Formula; System; Functional; Remark; F binding energy at fixed charge state q = +2 (free-atom reference, positive = bound) [eV]; F binding energy at fixed charge state q = +1 (free-atom reference, positive = bound) [eV]; F binding energy at fixed charge state q = 0 (free-atom reference, positive = bound) [eV]; Fluorine binding energy referenced to the free atom (Fermi energy at the In0.5Ga0.5As valence-band maximum, positive if favourable) [eV]; Eb vs. free F atom (EF = Ev + Eg/2 in In0.5Ga0.5As, > 0 if bound) [eV]; Eb vs. free F atom (EF = Ec of In0.5Ga0.5As, > 0 if bound) [eV]
F-containing As vacancy near the interface of Al2O3 on an As-terminated In0.5Ga0.5As(001) surface; 1.1 Å into the In0.5Ga0.5As from interface 1, the upper As-terminated (001) face of In0.5Ga0.5As against Al2O3; HISS; "one site in one model; not checked against measurements"; 6.03; 5.25; 5.86; 5.36; 5.71; 5.54